Calculated properties

With LDA, we obtain for a (001) film of Co$_{2}$PtNi$_{2}$ (~8 Å slab cut parallel to {110} of the tetragonal parent structure, with Pd occupying the outermost Co sites) a vacuum work function of 4.8 eV. With WC, we obtain for the (11$\bar{2}$0) facet of Ba$_{2}$PtAl (R3m) (slab thickness = 8.9 Å) a vacuum work function of 1.9 eV. Calculations on the (110) facet of PtAg$_{5}$ (P4/mmm) (slab thickness = 8.0 Å) with rev-vdW-DF2 yield a vacuum work function of 4.7 eV. Calculations on a sheet of HfTiTe$_{4}$ (P2/m) (2L) with rVV10 yield a vacuum work function of 5.0 eV. With r2SCAN, we obtain for the (10$\bar{1}$1) facet of MgNi$_{6}$Ge$_{6}$ (P6/mmm) (slab thickness = 11.4 Å) a vacuum work function of 3.9 eV. With r2SCAN, we obtain for the (110) facet of Fe$_{5}$O$_{8}$ (C2/m) (slab thickness = 14.3 Å) a vacuum work function of 5.7 eV. With PBEsol, we obtain for the (110) facet of WAs (I4$_{1}$md) (slab thickness = 7.1 Å) a vacuum work function of 4.6 eV. With HSE06, we obtain for the (110) facet of Sc$_{5}$ZrIn$_{4}$ (P4/mmm) (slab thickness = 4.6 Å) a vacuum work function of 3.7 eV. Calculations on the (101) surface of Nb3B2 (P4/mbm) (4.3 Å film) with BEEF-vdW yield a vacuum work function of 4.0 eV. Experiment gives Nb3B2 (P4/mbm) a work function of 3.37 eV (298 K). With r2SCAN, we obtain for the (110) facet of ZrTi$_{2}$Ru$_{3}$ (P4/mmm) (slab thickness = 8.8 Å) a vacuum work function of 4.4 eV. Calculations on the (11$\bar{2}$0) facet of LaAgPb (P6$_{3}$mc) (slab thickness = 7.3 Å) with PBEsol yield a vacuum work function of 3.8 eV. With r2SCAN, we obtain for the (10$\bar{1}$1) facet of corundum-type vanadium trioxide (R$\bar{3}$c) (slab thickness = 4.0 Å) a vacuum work function of 4.1 eV. When V2O3 (R-3c) is measured, the work function is 4.9 eV (average for clean surface). With optB88-vdW, we obtain for the (11$\bar{2}$0) facet of SrMgCu$_{2}$Ga$_{2}$ (P$\bar{3}$m1) (slab thickness = 4.3 Å) a vacuum work function of 4.0 eV. With HSE06, we obtain for a (100) film of Ag$_{8}$Cu (~9 Å thick ({731} of the parent cubic lattice)) a vacuum work function of 4.0 eV. With HSE06, we obtain for As substituting for Te in a sheet of Hf2S3Te (1 in 6) a vacuum work function of 5.7 eV. With HSE06, we obtain for the (111) facet of Cs$_{2}$BiF$_{6}$ (Fm$\bar{3}$m) (slab thickness = 10.7 Å) a vacuum work function of 5.8 eV.